## silicon (Si), (N_Si + Al_Si) complex, charge 0, atom: Si with 1 N at 1.97 Å and 3 Si at 2.39 to 2.42 Å, 2.0 Å from the defect
r²SCAN ΔSCF results
remark: such values missed their lab check; one k-point can split like atoms by about 0.3 eV; the frozen core may make Si's shifts 10 to 20% too large
core-level Si 2p binding-energy shift (relative to the perfect crystal): 1.19 eV
initial-state part of the Si 2p shift (relative to the perfect crystal): 1.18 eV
final-state (screening) part of the Si 2p shift (relative to the perfect crystal): 0.01 eV

## the reaction Hf(N(CH3)2)4* → Hf(CH3NCH2)(N(CH3)2)3* + H* on Hf/N-terminated HfN(100)
rev-vdW-DF2 results
remark: the program warned about an electronic state; the barrier may be too low, as DFT didn't follow the whole path
C-H distance in the transition state (breaking bond): 1.45 Å
magnitude of the transition state's imaginary frequency (rigid slab): 1103 cm-1
net Bader charge on the adsorbate in the transition state: -1.06 e
zero-point correction to the forward barrier: -0.15 eV

## an extra Na atom in amorphous LaAlO3, charge +1, mean over cells
r²SCAN results
remark: a learned potential made the glass
Bader charge of Na (at the transition state of migration): 0.84 e
net spin moment (at the transition state of migration): 0 μB
distance from Na to its nearest atom (at the transition state of migration): 2.04 Å
strain energy of the glass (at the transition state of migration): 1.85 eV

## gas-phase reaction La(guan)3 → La(guan)2 + guan, guan: N,N'-diisopropyl-2-dimethylamidoguanidinato
a collision-limit estimate on ωB97M(2)//PBE0-D3(BJ) results
remark: not checked against measurements; the functionals disagree widely
log10 of an upper bound on the high-pressure rate constant in s⁻¹ (200 °C): -30.3
log10 of an upper bound on the high-pressure rate constant in s⁻¹ (300 °C): -21.0
log10 of an upper bound on the high-pressure rate constant in s⁻¹ (400 °C): -14.5

## α-cristobalite SiO2(101) with 4.9 single silanols per nm², band of the antisymmetric deformation of CH3 bonded to Ga (4 modes per cell) at the reacting site after the step O-H* + GaMe3 → O-GaMe2* + CH4, 1.6 nm² cell
PBEsol results
remark: such values missed their lab check in r2SCAN+rVV10; the product may have lower forms
harmonic wavenumber (intensity-weighted mean): 1382 cm-1

## H-terminated Si(001)-(2×1) with one Ge atom in the nearest equivalent surface site not bonded to the reaction site, reaction H* + H* → H2(g) (recombinative desorption) at the two atoms of one dimer (Si-H and Si-H), A = 2.36 nm² per surface cell
r²SCAN+rVV10 results
H-H distance at the transition state (a bond that the reaction forms): 0.96 Å
Si-H distance at the transition state (a bond that the reaction breaks, shorter of two): 1.69 Å
Si-H distance at the transition state (a bond that the reaction breaks, longer of two): 2.12 Å
lower bound on the transition state's imaginary frequency: 840 cm-1

## fully strained (unrelaxed in-plane) epitaxial Zr layer on Hf(0001)
r²SCAN+rVV10 results
remark: this method missed its lab check on wetting; the slab's magnetism may be an artefact
energy per atom to add monolayer 1 from the unstrained bulk metal (negative if it wets): -0.12 eV
energy per atom to add monolayer 2 from the unstrained bulk metal: 0.02 eV
energy per atom to add monolayer 3 from the unstrained bulk metal: 0.00 eV
change in surface energy from the first monolayer, against the bulk metal: -0.21 J/m²
binding energy per atom of the first monolayer against free atoms (positive if bound): 6.07 eV
energy per atom to bury the first monolayer under the substrate's top layer: 0.14 eV

## aluminum-doped tetragonal ZrO2 (space group P42/nmc) with Al on 6.25% of its cation sites and compensating vacancies on 1.56% of its O sites, epitaxially strained to the (111) plane of the polar phase at +3% biaxial strain, in its own lowest-energy orientation, single Zr30Al2O63 SQS
LDA results
remark: the same calculation in r2SCAN+rVV10 missed its lab check; the tetragonal cell is distorted, and is tetragonal only on average
energy relative to the monoclinic film: 5.8 meV per formula unit

## amorphous In2O3 containing an F_i defect, mean over 4 sites with 3 In around the defect's anion, Fermi level at the conduction band minimum, against ½F2
HSE06 results
remark: a learned potential made the glass; not checked against measurements
formation energy (charge -1): -2.95 eV

## N on O's site in amorphous In-Ga-Zn oxide (In:Ga:Zn = 2:1:1), at an O site originally bonded to Ga at 1.83 Å, Ga at 1.84 Å, Zn at 2.03 Å
r²SCAN results
remark: a learned potential made the glass; not checked against measurements, and a related check on crystals missed; one site in one model
transition level above valence band (+1/-1): 0.78 eV

## amorphous InGaZnO4, H atom (of a hydroxyl; nearest O at 0.982 and 1.86 Å; its O has Ga at 2.00 Å (which has 5 O), In at 2.28 Å (5 O)) at interstitial H (charge +1; as a hydroxyl; nearest metals Ga at 2.4 Å, In at 2.6 Å, Ga at 2.8 Å, Ga at 2.9 Å and Zn at 3.0 Å)
r²SCAN results
remark: such values missed their lab check, which had only other elements; a learned potential made the glass; includes a lasting rearrangement of the glass
quadrupole coupling C_Q of ²H: 0.241 MHz
field-gradient asymmetry η: 0.10

## a shorted capacitor of tetragonal (P4mm) BaTiO3 (001) between Pt(001) electrodes, 17 cation planes thick, ending in TiO2, at -1% biaxial strain, fcc Pt strained to fit the film, abrupt single-domain model
RPBE on r²SCAN+rVV10 geometries results
remark: not checked against measurements; sensitive to the k-mesh; carriers spilled into the film in r2SCAN+rVV10, so barriers and fields reflect a pinned band edge, not the interface
out-of-plane electric field in the film (negative if it opposes the polarization): -2.1 MV/cm

## gaseous RuOF, 10 Pa in 100 Pa N2
unimolecular rate theory on CCSD(T)//PBE0-D3(BJ) results
remark: the same calculation in ωB97M-V missed its lab check on main-group rates; the fastest channel needs a change of spin, so may be far slower; the program warned about an electronic state; a ground state's spin is unsure; a large T1 diagnostic; spin-orbit coupling is treated only roughly
log10 of an upper bound on the total one-step unimolecular decomposition rate in s⁻¹ (100 °C): -54.8
log10 of an upper bound on the total one-step unimolecular decomposition rate in s⁻¹ (200 °C): -41.2
log10 of an upper bound on the total one-step unimolecular decomposition rate in s⁻¹ (300 °C): -32.4
log10 of an upper bound on the total one-step unimolecular decomposition rate in s⁻¹ (400 °C): -26.2

## ScBr* + H* → Sc* + HBr* over the Al/Sc-terminated Al3Sc (111) surface
harmonic transition-state theory on optB88-vdW//rev-vdW-DF2 results
remark: the same calculation in rev-vdW-DF2 missed its lab check on barriers; no saddle, and the path may rise further
log10 of the forward rate constant in s⁻¹ (200 °C, per site at unit coverages): -18.6
log10 of the forward rate constant in s⁻¹ (300 °C, per site at unit coverages): -12.8
log10 of the forward rate constant in s⁻¹ (400 °C, per site at unit coverages): -8.8
log10 of the backward rate constant in s⁻¹ (300 °C, per site at unit coverages): 11.4

## clean Rh(111) surface, Cl atom (bonded to 3 Rh of the surface; one of 2 alike) of reacted SOCl2 (split into OS (on Rh) and 2 × Cl (on Rh)), areal coverage of 1.01 per square nanometer
r²SCAN+rVV10 results
remark: other products may be lower
shortest bond length Cl-Rh (to the surface): 2.41 Å
longest bond length Cl-Rh (to the surface): 2.44 Å
height above the adsorbate-free surface's top heavy atom: 1.9 Å

## alpha-Al2O3 [R-3c], Cl on O's site next to a vacancy of Al, charge -1, spin 1/2, about C1 symmetry, nucleus: Al with 6 O at 1.76 to 2.08 Å, 1.95 Å from the atom with the most spin
HSE06 results
remark: the isotropic part lacks core polarization
principal ²⁷Al hyperfine value (smallest in size): -13.5 MHz
principal ²⁷Al hyperfine value (middle in size): -16.7 MHz
principal ²⁷Al hyperfine value (largest in size): -16.8 MHz

## reaction BH3* + F* → BH2* + HF* on Ir(111) precovered with 7.8 F per nm², in-plane cell area 1.03 nm²
optB88-vdW//rev-vdW-DF2 results
remark: the same calculation in rev-vdW-DF2 missed its lab check on clean surfaces' barriers
activation barrier from the separately adsorbed reactants: 0.62 eV
energy of the transition state less that on the clean surface, both relative to the gas: 0.08 eV

## clean Cu(111) surface, I atom (bonded to 3 Cu of the surface; one of 2 alike) of reacted I2 (split into 2 × I (on Cu)), areal coverage of 1.14 per square nanometer
r²SCAN on r²SCAN+rVV10 geometries results
remark: other products may be lower
Bader charge of I (ground state): -0.30 e
Bader charge of I (with the core hole, counting its charge): 0.05 e
adsorbate's gain of Bader electrons with the core hole (which overstates the charge transfer): 0.68

## carbon (C) [#227], point defect P_i
DD-RSH-CAM results
remark: a lower state may be missing; a charge may not be stable; a further charge may be stable; this method missed its lab check
highest stable charge: 1 e

## Si2H6 adsorbate on PtSi(011) with Si termination, indexed with axes b < a < c
rev-vdW-DF2 results
remark: this method missed its lab check
adsorption energy (negative if bound): -0.35 eV
formation energy (against SiH4(g) and H2(g)): -0.24 eV

## amorphous In-Ga-Zn-O (In:Ga:Zn = 1:1:4), O atom (bonded to 4 Zn; to 1 In and 3 Zn without the defect; 3.54 Å from the defect) at an O vacancy (charge 0; the missing O was bonded to 4 Zn; nearest metals Zn at 1.5 Å, Zn at 1.8 Å, Zn at 1.9 Å, Zn at 3.2 Å and Zn at 3.3 Å)
r²SCAN results
remark: not checked against measurements; a learned potential made the glass; with the core hole its sign may differ
initial-state O 1s binding-energy shift (relative to its element's mean in the defect-free film): -0.28 eV
initial-state O 1s binding-energy shift (relative to the same atom without the defect): -0.24 eV

## Si at the coincidence boundary between Mo (110) and Ru (0001), replacing one Mo atom 1.2 Å from the interface, one solute per 1.05 nm², 15:16 commensurate surface cells, twist angle 24.7°, in-plane strains of 3% and 0.9% in Ru
r²SCAN results
remark: not checked against measurements; an idealized interface, with no sites tried inside the Ru
segregation energy from a substitutional site in bulk Mo (negative if bound): -0.33 eV

## the 180° domain wall on (31-40) in wurtzite LiI, an IDB* with a kink every 3½ cells, whose step moves those kinks, at -3% biaxial strain across the polar axis
PBEsol results
remark: not checked against measurements
wall energy: 34.4 mJ/m²
barrier for the whole wall to move one step: 20.5 mJ/m²
change in polarization across the wall: 49.8 μC/cm²

## BC adsorbed on Al/Ir-terminated IrAl(110)
rev-vdW-DF2 results
remark: this method missed its lab check
formation energy (against BH3(g), CH4(g) and H2(g)): 1.21 eV